First-principles data

[rev-vdW-DF2] hydroxylated (101) face of α-cristobalite SiO2 with 4.9 OH nm⁻² present as single silanols, band of the O-C stretch of CH3 bonded to O (the higher in wavenumber of 2 such; 2 modes per cell) at the reacting site after the step Hf-O-H* + Ti(OMe)4 → Hf-O-Ti(OMe)3* + MeOH (earlier: HfCl4 binds at O-H and loses Cl as HCl, then H2O replaces the grafted group's Cl with OH, releasing HCl (three times)), 1.6 nm² per periodic cell (remark: the product may have lower forms): avg. bond length (stretching bonds) = 1.411 Å